Simulation summary

DFT (r2SCAN) predicts that the (100) surface of GdCu2Si2 (I4/mmm) (7.9 Å film) (remark: doubtful) has a density of states within about 0.2 eV of the Fermi level of 0.455 states/eV per atom.
DD-r2SCANH predicts that a neutral Sc vacancy (VSc) in scandium gallium aluminum nitride ScGaAlN3 (No. 36) (24 atoms per supercell) has a theoretical widest gap near the Fermi level of 1.846 eV, a theoretical gap between filled and empty levels of 0.428 eV, a net spin moment of the cell of 3 μB and a largest spin moment on one atom of 1.007 μB.
DFT (r2SCAN) gives Sr-site La (LaSr) (14-fold site) in strontium arsenide Sr5As3 (No. 193) (on 1 of 30 sublattice sites) a lattice constant a of 8.991 Å, a lattice constant c of 7.324 Å, a mean distance from the doped site to its 14 nearest neighbours of 3.582 Å and a change in volume per atom of -0.057 %.
DFT (LDA) gives the Ni-Zn-Sn-Pb compound Ni2ZnSn3Pb (No. 8) (remark: doubtful: it includes the strain energy of another functional's geometry) an energy of mixing from Ni2ZnSn4 and Ni2ZnPb4 in the R-3m structure of 5.043 meV/atom.
AM05 predicts that Ta-site Mo (MoTa) (12-fold site) in tantalum boride Ta3B4 (No. 71) (on 1 of 15 sublattice sites) has a density of states within about 0.4 eV of the Fermi level of 0.288 states/eV per atom.
hybrid DFT (HSE06) predicts that Ga substituting for Zn in BeZnS2 (I-42d) (1 in 8) has a theoretical widest gap near the Fermi level of 2.677 eV and a theoretical gap between filled and empty levels of 0.000 eV.
SevenNet-0 (machine-learned potential) predicts that a neutral Y vacancy (VY) in Y-Co-Al compound YCoAl5 (No. 123) (vs. pure elements, 28 atoms/cell) has a defect formation energy of 2.18 eV.
hybrid DFT (HSE06) gives the (010) surface of InAuAs2 (C2/m) (5.5 Å film) (remark: doubtful) a density of states within about 0.2 eV of the Fermi level of 0.247 states/eV per atom.
hybrid DFT (HSE06) gives a (100) film of BaCaZn (about 14 Å thick (on the ordered crystal's own axes)) a density of states within about 0.2 eV of the Fermi level of 0.804 states/eV per atom.
hybrid DFT (HSE06) predicts that a (001) film of Hf2PtAu (about 13 Å thick (on the ordered crystal's own axes), with Zr for the outermost Hf) has a density of states within about 0.2 eV of the Fermi level of 0.381 states/eV per atom.
DFT-PBEsol predicts that a neutral Pd-on-In antisite (PdIn) in Mg-Pd-In compound Mg3Pd4In2 (No. 164) (vs. pure elements, 36 atoms/cell) has a defect formation energy of 0.52 eV.
DFT-PBEsol gives the (11-20) face of Ca-Pt-Al compound CaPtAl2 (No. 160) (film thickness 6.5 Å) a surface energy of 1.25 J/m2.
hybrid DFT (HSE06) gives the (100) face of indium aluminum arsenide In4AlAs5 (No. 82) (film thickness 19.0 Å) a theoretical band gap of 1.44 eV.
hybrid DFT (HSE06) predicts that the (110) face of Ti-Nb-W-Al compound TiNbWAl (No. 216) (film thickness 6.7 Å) has a density of states within about 0.2 eV of the Fermi level of 0.457 states/eV per atom.
BEEF-vdW predicts that a neutral Pd vacancy (VPd) (site 1 of 5) in palladium copper antimonide Pd12CuSb3 (No. 123) (32 atoms per supercell) has a density of states within about 0.4 eV of the Fermi level of 0.460 states/eV per atom.
SevenNet-l3i5 (machine-learned potential) predicts that the Ag-Al compound Ag4Al7 (No. 12) has a bulk modulus of 83 GPa.
r2SCAN+rVV10 predicts that the (010) face of ruthenium bismuth antimonide RuBiSb (No. 14) (film thickness 6.8 Å) has an ionization energy of 4.64 eV.
PBEsol+DMFT predicts that Ga-site Sn (SnGa) in Y-Rh-In-Ga compound YRhInGa4 (No. 123) (on 1 of 16 sublattice sites) has a largest lasting moment of a d shell in the paramagnet of 0.043 μB and a largest instantaneous moment of a d shell of 1.165 μB.
DFT (r2SCAN) predicts that W3Si5Ge (C2) has an energy of formation of -0.14 eV/atom.
DFT (r2SCAN) predicts that a neutral V vacancy in V3Mn (Pm-3n) (32-atom cell) has a mean outward shift of the defect site's first shell of neighbours of -0.024 Å and a largest shift of a host atom of 0.374 Å.
hybrid DFT (HSE06) predicts that a neutral C vacancy (site 2 of 6) in Si2C3 (Cm) (50-atom cell) (remark: doubtful) has a theoretical widest gap near the Fermi level of 0.578 eV.
hybrid DFT (HSE06) predicts that Cu-site Zr (ZrCu) (site 1 of 2) in kesterite-type Cu2ZnSnS4 (on 1 of 8 sublattice sites) (remark: doubtful: it includes the strain energy of another functional's geometry) has a substitution energy of 0.84 eV.
hybrid DFT (HSE06) predicts that O-site Si (SiO) (site 1 of 2) in magnesium tantalum oxide MgTa2O6 (No. 136) (on 1 of 24 sublattice sites) has a lattice constant a of 4.772 Å, a lattice constant c of 9.305 Å, a mean distance from the doped site to its 3 nearest neighbours of 2.241 Å and a change in volume per atom of 3.330 %.
DFT (r2SCAN) gives a sheet of PdTeI2 a lattice constant a of 4.041 Å, a lattice constant b of 7.066 Å and a height between the outermost atoms of 7.275 Å.